Computed values

crystal; system; functional; remark; result
reaction AlH2(EtCp)* → AlH2* + (EtCp)* on Al-terminated Ni2Al3(10-11); -; r²SCAN+rVV10//rev-vdW-DF2; "this method puts whole depositions too far uphill; an adsorbate's ring lies on the surface, and has nearly left its metal"; ΔE_rxn (species adsorbed separately) -0.40 eV
SiH4* + F* → SiH3* + HF* on Ru(0001) predosed to 11.8 F per nm²; supercell area of 1.02 nm²; RPBE//rev-vdW-DF2; "not checked against measurements; an adsorbed state may be short-lived"; ΔE_rxn (species adsorbed separately) -1.24 eV
the reaction CH2C(C)OH* → CHC(C)OH* + H* on Ir(100); -; optB88-vdW//rev-vdW-DF2; not checked against measurements; ΔE_rxn (species adsorbed separately) -0.26 eV
cleavage of Al(CH3)ClI* into Al(CH3)I* + Cl* on a D0₂₃ ZrAl3(110) slab terminated by Al; -; r²SCAN+rVV10//rev-vdW-DF2; this method puts whole depositions too far uphill; ΔE_rxn (species adsorbed separately) -0.02 eV
Ta3N5 with an amorphous structure; reaction Ta-N + HCl → Ta-Cl + H-N of one molecule with one Ta-N bond, breaking one 1.94 Å bond picked to give a low-energy product, where the target Ta has 5 bonds to N and the outgoing N has 3 to Ta, the breaking one meeting the others at 100° and 102°; PBE0-D3(BJ) on r²SCAN+rVV10 geometries; "the same calculation in r2SCAN+rVV10 missed its lab check on reaction energies; a learned potential made the glass; other bonds change too; the search is unsure in glasses with a metal; the molecule falls apart with no barrier; the attacked bond doesn't fully break"; ΔrE relative to the infinitely separated molecule and glass, negative if exoergic -1.27 eV
reaction SiH2I2* → SiH2I* + I* on Si-terminated PtSi(011) (axes b < a < c) precovered with 3.8 CH3 per nm²; supercell area of 1.58 nm²; RPBE//rev-vdW-DF2; not checked against measurements; ΔE_rxn (species adsorbed separately) -1.53 eV
decomposition of adsorbed Al(CH3CH(CH2)CH3)F2 to surface-bound Al(CH3CH(CH2)CH3)F and one F adatom on the Al-terminated (100) surface of NiAl; -; rev-vdW-DF2; this method puts whole depositions too far uphill; ΔE_rxn (species adsorbed separately) 0.11 eV
reaction Co(Me-amd)2* → Co(Me-amd)* + Me-amd* on Co/Si-terminated CoSi2(110); Me-amd: N,N'-dimethylacetamidinate; r²SCAN+rVV10//rev-vdW-DF2; "this method puts whole depositions too far uphill; may be bound too weakly, as this method favours another spin"; ΔE_rxn (species adsorbed separately) -2.49 eV
the reaction SiH4* + Cl* → SiH3* + HCl* on Si-terminated MnP-type RhSi(011) (axes b < a < c) precovered with 8.8 Cl per nm²; 1.58 nm² cell; r²SCAN+rVV10//rev-vdW-DF2; not checked against measurements; ΔE_rxn (species adsorbed separately) -0.60 eV
the reaction ZrF* + H* → Zr* + HF* on Si-terminated ZrSi2(021) (axes c < a < b); -; r²SCAN+rVV10//rev-vdW-DF2; this method puts whole depositions too far uphill; ΔE_rxn (species adsorbed separately) 2.62 eV
reaction AlH(acac)* → AlH* + acac* on Al/Cu-terminated η2-CuAl(001) (axes b < c < a); acac: acetylacetonate; RPBE//rev-vdW-DF2; this method puts whole depositions too far uphill; ΔE_rxn (species adsorbed separately) 0.43 eV
the reaction MoH2Cp2* → MoH2(cyclo[CCHCHCHCH])(Cp)* + H* on Mo(111); -; optB88-vdW//rev-vdW-DF2; "this method puts whole depositions too far uphill; an adsorbate's ring lies on the surface, and has nearly left its metal"; ΔE_rxn (species adsorbed separately) -0.38 eV